DFT results

compound  system  functional  remark  areal number density of film Ti to electrode O contacts [per nm²]  minimum distance between Ti in the film and O in the electrode [Å]  average Ti–O contact length (Ti in the film, O in the electrode) [Å]  areal number density of film O to electrode Sr contacts [per nm²]  minimum distance between O in the film and Sr in the electrode [Å]  average O–Sr contact length (O in the film, Sr in the electrode) [Å]
shorted SrRuO3(001)/PbTiO3(001)/SrRuO3(001) MFM stack (tetragonal P4mm ferroelectric, SrO electrode termination)  17 cation planes thick, ending in TiO2, cubic perovskite SrRuO3 strained to fit the film, abrupt single-domain model, with Al in place of all the outermost cations at its top interface, polarized toward the top interface, reached by spontaneous reversal from the opposite polarity, at the interface that the polarization points away from  r²SCAN+rVV10  not checked against measurements; the film reconstructed here  6.6  2.29  2.29  26.6  2.55  2.55
shorted SrRuO3(001)/BaTiO3(001)/SrRuO3(001) MFM stack (tetragonal P4mm ferroelectric, SrO electrode termination)  17 cation planes thick, ending in TiO2, cubic perovskite SrRuO3 strained to fit the film, abrupt single-domain model, with Al in place of all the outermost cations at its top interface, polarized toward the top interface, at the interface that the polarization points away from  r²SCAN+rVV10  not checked against measurements  6.4  2.04  2.04  25.4  2.66  2.66
shorted SrMoO3(001)/BaTiO3(001)/SrMoO3(001) MFM stack (tetragonal P4mm ferroelectric, SrO electrode termination)  17 cation planes thick, ending in TiO2, cubic perovskite SrMoO3 strained to fit the film, abrupt single-domain model, at the interface that the polarization points toward  r²SCAN+rVV10  not checked against measurements  6.4  1.90  1.90  25.4  2.71  2.71
shorted SrNbO3(001)/PbTiO3(001)/SrNbO3(001) MFM stack (tetragonal P4mm ferroelectric, SrO electrode termination)  17 cation planes thick, ending in TiO2, cubic perovskite SrNbO3 strained to fit the film, abrupt single-domain model, at the interface that the polarization points away from  r²SCAN+rVV10  not checked against measurements  6.6  2.46  2.46  26.6  2.50  2.50
shorted SrIrO3(001)/PbTiO3(001)/SrIrO3(001) MFM stack (tetragonal P4mm ferroelectric, SrO electrode termination)  17 cation planes thick, ending in TiO2, cubic perovskite SrIrO3 strained to fit the film, abrupt single-domain model, at the interface that the polarization points away from  r²SCAN+rVV10  not checked against measurements  6.6  2.16  2.16  26.6  2.60  2.60